Simulation summary

## gallium(III) arsenide, substitutional Sn on the As site, in its lowest form at each charge
DFT-r2SCAN results
relaxation volume at charge -1, Fermi level at the top of the valence band: 12.7 Å³
defect relaxation volume in charge state -1 at E_F = E_CBM: -5.0 Å³
strain derivative of the defect formation energy, dE_f/dε, for biaxial tension in the (001) plane, q = -1, E_F at the VBM: -66 meV/%
formation energy change per unit tensile strain under [110] uniaxial stress, q = -1, E_F at the valence band maximum: -32 meV/%

## aluminum nitride, Al monovacancy next to substitutional Zn on the Al site, in the lowest form on its migration path
DFT-HSE06 results
remark: the pair may not be bound; a rival form or path lies close; not checked against measurements
relaxation volume at charge -4, Fermi level at the top of the valence band: 13.1 Å³
defect relaxation volume in charge state -4 at E_F = E_CBM: -14.9 Å³